{"compound": "monoclinic HfO2", "space_group": "P21/c", "system": "C on O's site next to Y on Hf's site, charge 0, spin 1/2, on the O site with 3 Hf at a mean 2.08 Å, about C1 symmetry, nucleus: O with 3 Hf at 2.04 to 2.13 Å, 2.71 Å from the atom with the most spin", "method": "DFT-HSE06", "¹⁷O A-tensor eigenvalue of smallest magnitude [MHz]": -5.00, "intermediate-magnitude principal value of the ¹⁷O hyperfine tensor [MHz]": -5.33, "largest-magnitude principal value of the ¹⁷O hyperfine tensor [MHz]": -18.1, "core contribution to the ¹⁷O Fermi contact term [MHz]": 3.29}